Calculated properties

| Formula | Space group | System | Theory | Volume [Å³/atom] |
|---|---|---|---|---|
| intermetallic TiTa₃Mo₄ | Cmm2, no. 35 | +1% (010) biaxial strain | PBEsol | 16 |
| niobium nickel boride (Nb₂Ni₂₁B₆) | Fm3̄m, no. 225 | - | PBE | 10 |
| Fe6CoPt | P4/mmm | -0.8% biaxial strain in the (100) plane | PET-OMat-S (machine-learned potential) | 12 |
| intermetallic NbW₆ | Fmmm, no. 69 | +0.5% [001] uniaxial strain | PET-OMat-S (machine-learned potential) | 16 |